DFT results

r2SCAN+rVV10 gives a single Cu adatom on the Cu_0.75Pd_0.25 surface alloy on Cu(111) (alloyed in the top layer only) (remark: the added element's arrangement is assumed) an adatom–Cu bond length (shortest) at the lowest-barrier diffusion transition state of 2.28 angstrom, an adatom height at the transition state of the easiest hop, relative to the clean surface's outermost atom of 1.84 angstrom, a Bader charge at the transition state for the most favourable hop of 0.12 e and an absolute value of the Hirshfeld-projected spin moment on the adatom, easiest-hop TS of 0.00 μ_B.